DFT results

Compound & Case & Method & Remark & Core-level P 2p binding-energy shift (relative to the perfect crystal) [eV] & Initial-state part of the P 2p shift (relative to the perfect crystal) [eV] & Final-state (screening) part of the P 2p shift (relative to the perfect crystal) [eV] \\
\hline
ZB InP & Hg_In center, charge -1, atom: P with 3 In at 2.53 Å and 1 Hg at 2.54 Å, 2.5 Å from the defect & r2SCAN ΔSCF & such values missed their lab check, which had only other elements; one k-point can split like atoms by about 0.3 eV & -0.43 & -0.39 & -0.04 \\